Computed values

We ran HSE06 hybrid DFT on a Si₂Ge-back-bonded Ge dangling bond near the interface of SiO2 with strain-free Si0.5Ge0.5(001) (0.9 Å into the Si0.5Ge0.5 from interface 1, total charge 0, reaction: Ge-H + H′2 → Ge-H′ + HH′) (remark: one path at one site in one model; this method missed its lab check) and found that its energy of the initial state with respect to a lone neutral passivated site and a free H2 molecule is 0.06 eV and its E_final − [E(isolated neutral passivated site) + E(H2, gas)] is 0.06 eV.
When a (Si2Ga)≡N• dangling bond near the Si3N4/polar Al0.25Ga0.75N interfaces (1.4 Å into the amorphous Si3N4 from interface 1, the metal face, (0001), of Al0.25Ga0.75N against Si3N4, total charge 0, reaction: N-H + H′2 → N-H′ + HH′) is calculated with r2SCAN meta-GGA (remark: one path at one site in one model; not checked against measurements), the energy of the initial state with respect to a lone neutral passivated site and a free H2 molecule is 0.46 eV and the E_final − [E(isolated neutral passivated site) + E(H2, gas)] is 0.46 eV.